Simulation summary

SrYPt2P2 (space group P-3m1, no. 164), (11-20)-oriented surface, film 8.2 angstroms in thickness by DFT (PBEsol) => surface formation energy 1.38 J/m^2
Ru2Co (space group P-6m2), (11-20) surface, 4.0 Å film by r2SCAN+rVV10 (remark: doubtful: it includes the strain energy of another functional's geometry) => surface formation energy 3.24 J/m^2